Simulation summary

At the DFT (PBEsol) level, Ta2O5 (space group #65) ((001) in-plane biaxial strain of +2%) shows a maximum first-shell bond length around tantalum of 2.240 angstrom and a strain perpendicular to the (001) plane of -0.213 %.